DFT results

Task: estimate the PBEsol result for SrZnO2 (space group P4/mmm) (remark: without LO-TO splitting).
Answer: ω_max(Γ) 482 cm-1

Task: estimate the PBEsol result for Hf3ZrO8 (space group I-42m) (+2% biaxial strain in the (001) plane, other dimensions held) (remark: without LO-TO splitting).
Answer: ω_max(Γ) 667 cm-1

Task: estimate the PET-MAD-S 1.6 (machine-learned potential) result for Sb2Al5P4As3 (space group R3m) (remark: without LO-TO splitting).
Answer: ω_max(Γ) 442 cm-1

Task: estimate the MACE-MPA-0 (machine-learned potential) result for Fe7Mn3 (space group P3m1) (remark: without LO-TO splitting).
Answer: ω_max(Γ) 234 cm-1

Q: What does MACE-MPA-0 (machine-learned potential) give for Hf3Mo2C2N3 (space group R3m) (remark: without LO-TO splitting)?
A: The ω_max(Γ) is 542 cm-1.

Q: What does PET-OMat-S (machine-learned potential) give for Co2CuNi2Al5 (space group Amm2) (remark: without LO-TO splitting)?
A: The ω_max(Γ) is 357 cm-1.

Task: estimate the SevenNet-0 (machine-learned potential) result for Lu3IrO (space group R-3c) (remark: without LO-TO splitting).
Answer: ω_max(Γ) 283 cm-1

Task: estimate the SevenNet-l3i5 (machine-learned potential) result for Y3Sc3C2 (space group C2/m) (ordered, space group C2/m, 61% unlike pairs) (remark: without LO-TO splitting).
Answer: ω_max(Γ) 524 cm-1

Q: What does PBEsol give for NaLiZnTe2 (space group I-4m2) (remark: without LO-TO splitting)?
A: The ω_max(Γ) is 346 cm-1.

Task: estimate the PET-MAD-S 1.6 (machine-learned potential) result for Sn5S2SeTe2 (space group I4mm) (remark: without LO-TO splitting).
Answer: ω_max(Γ) 226 cm-1

Q: What does r2SCAN+D3(BJ)-ATM give for C12H8AuN5O3 (space group C2) (remark: without LO-TO splitting)?
A: The ω_max(Γ) is 3220 cm-1.

Task: estimate the MACE-MPA-0 (machine-learned potential) result for Ca2In6Cd (space group P-3m1) (remark: without LO-TO splitting).
Answer: ω_max(Γ) 148 cm-1

Task: estimate the LDA result for HfTiCoSi2 (space group I-4m2) (remark: without LO-TO splitting).
Answer: ω_max(Γ) 557 cm-1

Q: What does PET-MAD-S 1.6 (machine-learned potential) give for KIn3As2Se2 (space group P-4m2) (remark: without LO-TO splitting)?
A: The ω_max(Γ) is 232 cm-1.

Q: What does PBEsol give for IrNiP (space group P4/nmm) (remark: without LO-TO splitting)?
A: The ω_max(Γ) is 507 cm-1.

Task: estimate the PET-MAD-S 1.6 (machine-learned potential) result for KNaPo (space group P4/nmm) (remark: without LO-TO splitting).
Answer: ω_max(Γ) 183 cm-1

Task: estimate the SevenNet-l3i5+D3(BJ) (machine-learned potential) result for CsCdIrCl6 (space group P312) (remark: without LO-TO splitting).
Answer: ω_max(Γ) 322 cm-1

Q: What does PBEsol give for Pd5S (space group C2/m) (remark: without LO-TO splitting)?
A: The ω_max(Γ) is 328 cm-1.

Q: What does PET-OMAD-S+D3(BJ) (machine-learned potential) give for GaAl5P4As2 (space group Cm) (remark: without LO-TO splitting)?
A: The ω_max(Γ) is 448 cm-1.

Q: What does MACE-MPA-0 (machine-learned potential) give for Sr3AsClBr2 (space group P4/mmm) (remark: without LO-TO splitting)?
A: The ω_max(Γ) is 153 cm-1.

Q: What does MACE-MPA-0 (machine-learned potential) give for Zr2AlO (space group P63/mmc) (remark: doubtful: it relaxed to a cell whose proportions differ from the given one's by over 8%; without LO-TO splitting)?
A: The ω_max(Γ) is 371 cm-1.

Task: estimate the SevenNet-0 (machine-learned potential) result for Ni4CoAl5 (space group P4/mmm) (remark: without LO-TO splitting).
Answer: ω_max(Γ) 313 cm-1

Task: estimate the MACE-MPA-0 (machine-learned potential) result for Ta5MoCo4 (space group P4/mmm) (remark: without LO-TO splitting).
Answer: ω_max(Γ) 198 cm-1

Q: What does PBEsol give for Pb2SnSeTe2 (space group Immm) (remark: without LO-TO splitting)?
A: The ω_max(Γ) is 122 cm-1.

Task: estimate the vdW-DF result for LaAu3O4 (space group Pm-3n) (remark: without LO-TO splitting).
Answer: ω_max(Γ) 414 cm-1

Q: What does r²SCAN give for Ag2PtI3Br (space group Amm2) (keeping the K2PtI3Br lattice) (remark: without LO-TO splitting)?
A: The ω_max(Γ) is 227 cm-1.

Task: estimate the MACE-MPA-0 (machine-learned potential) result for VAu2Ag6 (space group C2/m) (remark: not the ground state; without LO-TO splitting).
Answer: ω_max(Γ) 145 cm-1

Task: estimate the HSE06 result for BaCaTi2O6 (space group Pmm2) (remark: without LO-TO splitting).
Answer: ω_max(Γ) 822 cm-1

Task: estimate the MACE-MPA-0 (machine-learned potential) result for LuGe3O6H3 (space group R3m) (remark: doubtful: it relaxed to a cell whose proportions differ from the given one's by over 8%; without LO-TO splitting).
Answer: ω_max(Γ) 3694 cm-1

Q: What does MACE-MPA-0 (machine-learned potential) give for SrPtTl6 (space group P4/mmm) (remark: doubtful: it relaxed to a cell whose proportions differ from the given one's by over 8%; without LO-TO splitting)?
A: The ω_max(Γ) is 91 cm-1.

Task: estimate the rVV10 result for C10H9NO2 (space group P21) (pressurized to 4 GPa) (remark: without LO-TO splitting).
Answer: ω_max(Γ) 3172 cm-1

Task: estimate the PET-OMAD-S (machine-learned potential) result for SrCd2InGe (space group I4mm) (remark: without LO-TO splitting).
Answer: ω_max(Γ) 202 cm-1